Formula	Symmetry	System	Method	Result
tetragonal ordered Cs₀.₅Rb₀.₅LiSe	P4mm	neutral Se vacancy (site 1 of 2), 48-atom simulation cell	r²SCAN	mean outward shift of the defect site's first shell of neighbours 0.086 Å; largest shift of a host atom 0.087 Å
trigonal Zn₅HgS₆	P3m1	neutral native S interstitial, supercell size: 48 atoms, reference: pure elements	PET-OMAD-S (machine-learned potential)	formation energy 1.64 eV